formula & lab value & method & remark & result \\
\hline
Pnnm FeP2(010)/I4/mmm Ba4Sb2O(101) stack & - & r2SCAN+rVV10 & - & interface separation energy 0.971 J/m²; minimum distance across the interface d_min 2.57 Å; interfacial dipole 3.24 eV \\
Cmcm ZrSi(001)/R-3m Ge4As2Te7(0001) stack & - & r2SCAN+rVV10 & - & minimum distance across the interface d_min 2.76 Å; interfacial dipole -0.816 eV \\
Fm-3m NdTe(100)/P42/mnm FeGa3(001) stack & - & r2SCAN+rVV10 & this method failed a lab check: work of separation & interface separation energy 1.43 J/m² \\
In0.5Al0.4375Ga0.0625As/In0.5Al0.4375Ga0.0625As0.875Sb0.125 on In0.875Al0.125As(001) & - & HSE06 + spin-orbit coupling & - & conduction band discontinuity ΔEc (positive if higher in the second layer) 0.0112 eV; valence band discontinuity ΔEv (positive if higher in the first layer) -0.111 eV; calculated band gap Eg of the first layer 1.01 eV; calculated band gap Eg of the second layer 0.914 eV \\
Fm-3m Au(111)/Cmcm ZrTe5(010) stack & - & r2SCAN+rVV10 & - & interface separation energy 0.682 J/m²; minimum distance across the interface d_min 2.67 Å; work function of the film minus that of the substrate 0.641 eV \\
R-3m Ba3V2O8(0001) on Fd-3m ZnRh2O4(111) & - & r2SCAN+rVV10 with HSE06 band edges & - & valence band discontinuity ΔEv (positive if higher in the film) -2.17 eV; conduction band discontinuity ΔEc (positive if higher in the film) 0.242 eV \\
R-3m B6O(0001)/P2/c InTaO4(010) heterointerface & - & r2SCAN+rVV10 with HSE06 band edges & - & valence band discontinuity ΔEv (positive if higher in the film) 1.85 eV; conduction band discontinuity ΔEc (positive if higher in the film) -0.702 eV \\
Mg on ZnS(001) & Mg on ZnS: Schottky barrier for electrons = 0.82 eV (300 K, n-type) & r2SCAN with HSE06 band edges & this method failed a lab check: a barrier's change between two contacts on one III–V crystal; this method failed a lab check: a barrier's change between two nitrides or other such compounds on Si or Ge & n-type Schottky barrier 1.16 eV; p-type Schottky barrier 2.20 eV \\
La in Cu at 600 K & - & r2SCAN meta-GGA & - & Gibbs energy of GB segregation -1.91 eV; segregation energy at the most favorable site -2.42 eV; solute misfit volume 22.4 Å^3 \\
I4/mmm TiAl3(112) on I4/mmm Bi2O2Se(112) & - & r2SCAN+rVV10 & this method failed a lab check: work of separation & interface separation energy 1.16 J/m² \\
Cmcm HfSi2(010) on R-3c Ga2O3(01-12) & - & r2SCAN+rVV10 & - & minimum distance across the interface d_min 2.07 Å; interfacial dipole 0.0447 eV \\
I41md NbAs(103)/Pnma Sr2Si(001) stack & - & r2SCAN+rVV10 with HSE06 band edges & this method failed a lab check: a barrier's change between two metals on one substrate & n-type Schottky barrier 0.389 eV; p-type Schottky barrier 0.403 eV \\